Computed values

formula  case  theory  remark  mean Bader charge of O bound to 4 cations (at the surface) [e]  mean bond length of OH bound to 2 cations (at the surface) [Å]  mean Bader charge of OH bound to 2 cations (at the surface) [e]
(110)-cut slab of B1-AlN (Fm-3m) with 10 cationic layers and vacuum on both sides  5 adsorbed H$_{2}$O per face in a 2×2 cell (46 Å²)  r²SCAN+rVV10  not checked against measurements  -1.70  1.88  -0.87